According to DFT (r2SCAN), PdKF3 (I4/mcm) has a V/N of 15.2 Å3/atom.
According to HSEsol, Cd3K2RbSb3 (R32) has a V/N of 35.3 Å3/atom.
According to r2SCAN+U, KLi2MnF6 (P-1) has a V/N of 12.4 Å3/atom.
At the DFT (r2SCAN) level, BaThS5 (Pmmm) shows a V/N of 25.0 Å3/atom.
According to DFT (PBE), OsWGe (F-43m) has a V/N of 17.5 Å3/atom.
At the DFT (r2SCAN) level, Ti3O4 (Cmcm) shows a V/N of 9.8 Å3/atom.
According to DFT (r2SCAN), PtBe2Al (I4/mmm) has a V/N of 11.5 Å3/atom.
At the DFT (r2SCAN) level, Cu5LuS4 (Pmc21) shows a V/N of 16.2 Å3/atom.